First-principles data

[r2SCAN] Cs2AgF4 (Cmce): m_spin(Ag) = 0.55 μB